First-principles data

1. amorphous Ga-Zn-O with Ga:Zn = 2:1, Ga atom (bonded to 5 O; 3.66 Å from the defect) at an O vacancy holding one H (charge -1; as H on metal; the missing O was bonded to 2 Ga and 1 Zn; nearest metals Zn at 1.8 Å, Ga at 1.8 Å, Ga at 2.4 Å, Ga at 3.0 Å and Ga at 3.2 Å): LAK on r²SCAN geometries (remark: such values missed their lab check; a learned potential made the glass; it may ionize in a larger cell; metals trap two of the electrons) quadrupole coupling C_Q of ⁷¹Ga 30.6 MHz
2. oxidation of the Si-Si bond of SiF$_3$-SiH$_3$ (Si cluster model) by peracetic acid(aq) with HF(aq), 3 additional explicit water molecules, 1 M preassociated etchant, stepwise oxidation: r²SCAN-D4/SMD//B3LYP-D4 (remark: this method missed its lab check) Gibbs energy of the reactant complex relative to the separated reactants (25 °C) 21.6 kJ/mol, Gibbs energy of the first transition state relative to the separated reactants (Si-O forms and 3 H transfers, 25 °C) 21.6 kJ/mol, Gibbs energy of the intermediate relative to the separated reactants (adduct, 25 °C) 11.9 kJ/mol, Gibbs energy of the second transition state relative to the separated reactants (Si-O forms, Si-Si breaks and O-O breaks, 25 °C) 10.7 kJ/mol, Gibbs energy of the product complex relative to the separated reactants (25 °C) -537.0 kJ/mol
3. clean (-111) face of HfO$_2$ in the monoclinic phase, Cl atom (in Cl5W; bonded to W, and to Hf of the surface; one of 2 alike) of reacted WCl6 (split into Cl5W (on Hf and O) and Cl (on Hf)), adsorbate coverage of 0.76 per nm²: HSE06 ΔSCF on r²SCAN+rVV10 geometries (remark: its lab check passed, but had no case like this; other products may be lower) core-level Cl 2p3/2 binding energy (from the vacuum level of the adsorbate-free surface, calibrated to one measured line) 204.14 eV
4. alpha-quartz silicon(IV) oxide, C dopant on an O site neighboring K at an interstitial site, charge -1, atom: Si with 3 O at 1.64 to 1.68 Å and 1 C at 1.75 Å, part of the defect: r²SCAN ΔSCF (remark: such values missed their lab check; the frozen core may make Si's shifts 10 to 20% too large) core-level Si 2p binding-energy shift (relative to the perfect crystal) -2.01 eV, initial-state part of the Si 2p shift (relative to the perfect crystal) -1.55 eV, final-state (screening) part of the Si 2p shift (relative to the perfect crystal) -0.46 eV
5. hexagonal lanthanum sesquioxide, F dopant on an O site neighboring a Si dopant on a La site, charge 0, at a 4-fold site of O, C1 but nearly Cs symmetry, local vibrational mode: the 2nd highest of 2: r²SCAN share of the mode's kinetic energy (on the defect's Si) 0.40, share of the mode's kinetic energy (on an O 1.73 Å from the defect's Si, the higher in share of 2 such) 0.26, share of the mode's kinetic energy (on an O 1.73 Å from the defect's Si, the lower in share of 2 such) 0.24, angle of the motion from the c axis (for the defect's Si) 89 degrees
6. interstitial boron at the coincidence interface joining Si-terminated CoSi$_2$(111) and Ta-terminated WC-type TaN(0001), one impurity atom per 0.86 nm², near-coincidence match of 7:12 surface cells, in-plane rotation 10.9°, misfit accommodated by straining TaN -2.2% and -2.2%: r²SCAN (remark: not checked against measurements; an idealized interface, with no sites tried inside the TaN; it's nearly two separate defects in one place) segregation energy from its most stable form, which pushes one Co off its site into an interstice, in bulk CoSi2 (negative if bound) (most stable site) -1.02 eV
7. wurtzite GaN [P63mc], Li on Ga's site next to interstitial F, net spin 1 μB at charge -2 and 0 μB at charge -3: HISS (remark: the pair isn't bound at some charges; such values missed their lab check) emission width at 0 K (hole capture at charge -3) 0.49 eV
8. Re at the Σ11 (113)[1-10] symmetric tilt grain boundary in fcc Cu, one solute atom per 0.85 nm²: RPBE (remark: only its sign in r2SCAN was checked against measurements) Rice-Wang change in the work of separation per solute atom (negative if embrittling) (solute left where the cleavage finds it) 1.31 eV
9. initially bare NiSi(010), in the setting Pnma, whose b is the shortest axis, after adsorbing 14.2 Br per nm², 1.13 nm² cell: r²SCAN+rVV10 (remark: a rebuilt layer, which a real surface needn't reach; the starting surface has a lower form) mean Bader charge before the modification (lifted surface Si bonded to 4 Br of the added atoms) 0.29 e, mean Bader charge after the modification (lifted surface Si bonded to 4 Br of the added atoms) 2.65 e
10. O$_3$ on Ge(110) terminated by one H atom per surface Ge atom, coverage 0.74 per nm², reacted: split into O2 (on Ge) and O (on Ge), 1 O-O bond opened: rev-vdW-DF2//r²SCAN+rVV10 (remark: not checked against measurements; other products may be lower) reactive adsorption energy from the gas (negative if exothermic) -4.23 eV
11. amorphous In-Ga-O with In:Ga = 2:1, O atom (of a hydroxyl; neighbours Ga at 1.98 Å (which has 5 O), In at 2.11 Å (6 O), In at 2.22 Å (6 O); H at 1.004 and 2.26 Å; 1.0 Å from the defect) at two interstitial H from a split H2 (charge 0; as one H on metal and a hydroxyl; the metals nearest to either H are In at 1.7 Å, Ga at 2.5 Å, In at 2.7 Å, In at 2.8 Å and In at 3.0 Å): LAK on r²SCAN geometries (remark: such values missed their lab check; a learned potential made the glass) quadrupole coupling C_Q of ¹⁷O -4.86 MHz, field-gradient asymmetry η 0.22
12. Si vacancy-H complex in the near-interface region of SiO$_2$ on polar faces of 4H-SiC, 0.7 Å from the SiO$_2$/4H-SiC(0001) Si-face interface (interface 1), on the 4H-SiC side: HISS (remark: one site in one model; the defect moves or rebonds away from this site; includes a wider rearrangement of the stack; not checked against measurements) binding energy (positive if bound) relative to a free H atom (charge 0 before and after) 3.78 eV, binding energy (positive if bound) relative to a free H atom (Fermi level at mid-gap of 4H-SiC) 2.92 eV
13. 4H-SiC [P63mc], B on C's site next to Be on Si's site, 4H polytype, charge 0, spin 1/2, on the hexagonal site of Si and the quasi-cubic site of C, about Cs symmetry, nucleus: Si with 3 C at 1.87 to 1.90 Å and 1 B at 1.96 Å, 1.96 Å from the atom with the most spin, mean of 2 alike: HSE (remark: this charge is never the stable one; probably depends on the cell's size; the isotropic part lacks core polarization) isotropic ²⁹Si hyperfine coupling a 3.95 MHz, axial ²⁹Si hyperfine coupling b (A∥ = a + 2b) -7.22 MHz
14. zincite (zinc monoxide), Na dopant on a Zn site neighboring the O vacancy, charge +1, C1 but nearly Cs symmetry, atom: the defect's Na, with 3 O as neighbours: r²SCAN single-atom (Einstein) wavenumber (stiffest axis, with all other atoms held) 285 cm-1, single-atom (Einstein) wavenumber (middle axis, with all other atoms held) 263 cm-1, single-atom (Einstein) wavenumber (softest axis, with all other atoms held) 186 cm-1
15. elemental silicon-I, substitutional Al impurity neighboring a substitutional Au impurity, energetically preferred configuration in each charge state: HSE change in formation energy at a hydrostatic volume change of -1.5% (charge -1, Fermi level at the valence band top) 64 meV, change in formation energy at a hydrostatic volume change of +1.5% (charge -1, Fermi level at the valence band top) -66 meV, change in formation energy at -2% biaxial strain in the (001) plane in the most favourable orientation (charge -1, Fermi level at the valence band top) -148 meV, change in formation energy at +2% biaxial strain in the (001) plane in the most favourable orientation (charge -1, Fermi level at the valence band top) -401 meV, change in formation energy at -1% strain under uniaxial stress along [110] in the most favourable orientation (charge -1, Fermi level at the valence band top) -117 meV, change in formation energy at +1% strain under uniaxial stress along [110] in the most favourable orientation (charge -1, Fermi level at the valence band top) -163 meV
16. monoclinic ZrO$_2$(-111) surface, hydroxylated to 2.3 terminal OH nm⁻² and 2.3 bridging OH nm⁻², with 2.3 H$_2$O nm⁻², reaction O-H* + Ti(NMe2)4 → O-Ti(NMe2)3* + HNMe2 (first ligand exchange), periodic surface cell, 1.33 nm²: transition-state theory on ωB97M-V//r²SCAN+rVV10 (remark: r2SCAN+rVV10 missed its lab check on barriers; a barrierless path may exist; a lower path may exist) log10 of the rate constant of crossing the barrier in s⁻¹ (from the adsorbed state, 100 °C) 10.5, log10 of the rate constant of crossing the barrier in s⁻¹ (from the adsorbed state, 200 °C) 11.0, log10 of the rate constant of crossing the barrier in s⁻¹ (from the adsorbed state, 300 °C) 11.2, log10 of the rate constant of crossing the barrier in s⁻¹ (from the adsorbed state, 400 °C) 11.4